Calculated properties

Within PET-OMAD-S+D3(BJ) (machine-learned potential), Cs4NaLi3Se4 (space group I-42m) is found to have a modulus of rigidity (Hill average) of 14.08 GPa, a Young's modulus (Voigt–Reuss–Hill average) of 35.58 GPa, a Γ-point frequency of the computational cell's topmost phonon branch of 343.3 cm-1, an energy relative to the composition-weighted average of CsNaSe and CsLiSe in their P4/nmm forms of 11.55 meV per atom, a Poisson's ratio νH in the Hill approximation of 0.264 and a longitudinal sound speed in the polycrystalline material of 3.104 km s⁻¹.
LiAg2Al3Te6 (space group P31m) was studied in PET-OMAD-S (machine-learned potential), where its modulus of rigidity (Hill average) equals 13.33 GPa, its Young's modulus (Voigt–Reuss–Hill average) equals 36.58 GPa, its Γ-point frequency of the computational cell's topmost phonon branch equals 336.3 cm-1, its energy relative to the composition-weighted average of AgAlTe2 and LiAlTe2 in their P3m1 forms equals -1.246 meV per atom, its Poisson's ratio νH in the Hill approximation equals 0.372 and its longitudinal sound speed in the polycrystalline material equals 3.405 km s⁻¹.
Within MACE-MPA-0 (machine-learned potential), Mg2InPN4 (space group Pmn21) is found to have a modulus of rigidity (Hill average) of 71.11 GPa, a Young's modulus (Voigt–Reuss–Hill average) of 181.4 GPa, a Poisson's ratio νH in the Hill approximation of 0.275, a longitudinal sound speed in the polycrystalline material of 7.332 km s⁻¹, a transverse acoustic velocity vT in polycrystalline form of 4.082 km s⁻¹ and a Debye characteristic temperature from elastic data of 588.2 K.
Within PET-OMat-S (machine-learned potential), ZrHf2B6 (space group P6/mmm) is found to have a modulus of rigidity (Hill average) of 232.9 GPa, a Young's modulus (Voigt–Reuss–Hill average) of 525.9 GPa, a c11 of 561.6 GPa, a c12 of 36.44 GPa, a c13 of 127.3 GPa and a c33 of 423.1 GPa.